DFT results

PBEsol on HSE06 geometries gives the nitrogen–strontium complex (N_O–Sr_La) in A-lanthanum oxide (charge +3, spin 1/2, on the O site with 4 La at a mean 2.39 Å, about C1 symmetry, nucleus: Sr with 7 O at 2.42 to 2.86 Å and 1 N at 2.66 Å, part of the defect, 2.66 Å from the atom with the most spin) (remark: the sign means little, as η is near 1) a quadrupole coupling eQVzz/h of ⁸⁷Sr of 26.2 MHz. LAK on r2SCAN geometries gives a Ga atom (bonded to 4 O at 1.82 to 1.88 Å) in a-InGaZnO (In:Ga:Zn = 1:3:6) (pristine structure from quench run 8) (remark: such values missed their lab check; a learned potential made the glass) a quadrupole coupling C_Q of ⁷¹Ga of 6.3 MHz. HISS gives V_O defect in amorphous In-W-Zn oxide, In/W/Zn = 3/1/2 (site-averaged) (remark: a learned potential made the glass; leaves out levels buried in the valence band, so may be too shallow; some of its traps are shallow in r2SCAN, and may ionise in a larger cell) a filled Kohn-Sham defect level relative to the conduction band minimum (charge 0) of -2.18 eV. rev-vdW-DF2//r2SCAN+rVV10 predicts that the etch step CCl4(g) → CCl3 (near the surface, with no covalent bond to it) + Cl (on 2 In), where the CCl3 is held as a cation (CCl4 breaking its C-Cl bond) on bare bixbyite In2O3(111) (1.78 nm² cell) (remark: not checked against measurements) has an activation barrier (from the adsorbed state) of 0.56 eV, a transition-state energy (relative to the separated reactants) of -0.16 eV, a reverse barrier of 0.19 eV and an overall barrier (largest rise from any state to a later one) of 0.56 eV. r2SCAN on HSE06 geometries predicts that a calcium dopant on a silicon site in 4H-silicon carbide (4H polytype, charge +1, spin 3/2, on the quasi-cubic site of Si, about Cs symmetry, nucleus: Si with 4 C at 1.83 to 1.89 Å, 3.85 Å from the atom with the most spin, mean of 4 alike) (remark: a state with opposed spins is lower; the ground state is unsure) has a net spin on the atom (in its Voronoi cell) of 0.001 electrons. rev-vdW-DF2 gives the TS for F penetration into the Si/Ti-terminated Ti5Si3(0001) surface (the least strongly bound of 10.4 F/nm² adsorbed atoms (5 per cell), the others staying on the surface, on the path between its preferred site in the top 2.15 Å and its preferred site 2.15 to 4.3 Å below the surface) a vibrational frequency of F in the fixed host (lower of two modes across the path) of 434 cm⁻¹ and a vibrational frequency of F in the fixed host (higher of two modes across the path) of 436 cm⁻¹. DFT (r2SCAN) predicts that the recoil ejection of InBr from the surface of rearranged form of amorphous InGaZnO4 with OH, then modified (OH replaced by Br: 6.9 per nm²) (kick along the outward normal to the group InBr as a whole, which has 3 In-O and 2 In-Br bonds to the surface and whose In lies 1.83 Å below the highest atom, 1.16 nm² cell at 0 K) (remark: not checked against measurements; a learned potential made the glass) has a frozen-atom removal energy (to take neutral InBr far away with every atom frozen) of 6.59 eV. PBEsol on HSE06 geometries predicts that Ti on Hf's site next to a vacancy of O in HfSiO4 [I41/amd] (charge -1, spin 1/2, about Cs symmetry, nucleus: Si with 3 O at 1.68 to 1.69 Å, 3.37 Å from the atom with the most spin) has a net spin on the atom (in its Voronoi cell) of -0.013 electrons. DFT (r2SCAN) gives a Zn atom (bonded to 4 O; 2.39 Å from the defect) at interstitial H (charge +1; as a hydroxyl; nearest metals Zn at 2.4 Å, Ga at 2.4 Å, Zn at 2.4 Å, Ga at 2.6 Å and Zn at 3.0 Å) in a-GaZnO (Ga:Zn = 1:1) (remark: such values missed their lab check; a learned potential made the glass; the sign means little, as η is near 1) a quadrupole coupling C_Q of ⁶⁷Zn of -21.5 MHz and a field-gradient asymmetry η of 0.92. one-shot HSE06 on r2SCAN+rVV10 orbitals and geometries predicts that a free-standing (111)-cut slab of Pbca TiO2 (brookite) containing 4 layers of metal atoms (H2O adsorbed on both surfaces at 7 per 74 Å² each, indexed to lattice parameters 9.2, 5.4 and 5.1 Å) (remark: the same calculation in r2SCAN+rVV10 missed its lab check) has a surface energy (mean of both faces, relative to the crystal and free H2O at 0 K) of -0.33 J/m² and an energy change from the bare film (per H2O taken up, negative if favorable) of -0.790 eV. r2SCAN+rVV10 predicts that the reaction N-Zr(NMe2)3* + NH3 + NH3 → N-Zr(NH2)(NMe2)2* + HNMe2 + NH3 (co-reactant's ligand exchange; following N-H* + Zr(NMe2)4 → N-Zr(NMe2)3* + HNMe2; the grafted Zr is bonded to one NH and one NH2 of the surface) on β-Si3N4(0001) with respective NH2 and NH surface densities of 6.0 and 6.0 nm⁻² (1.50 nm² supercell) (remark: includes a rearrangement of the surface) has a zero-point correction to the co-adsorption energy of both molecules before reaction of 0.18 eV. r2SCAN+rVV10//rev-vdW-DF2 gives CH3OH* on Ir(111) at an acac precoverage of 3.1 nm⁻² (1.61 nm² cell, acac: acetylacetonate) (remark: the same calculation in rev-vdW-DF2 missed its lab check on clean surfaces; the layer has a lower arrangement that the search missed; the search may have missed a lower arrangement of the layer; the clean surface's cell may differ in width; it binds differently on the clean surface) a change in adsorption energy from the clean surface (positive if weaker) of 0.38 eV.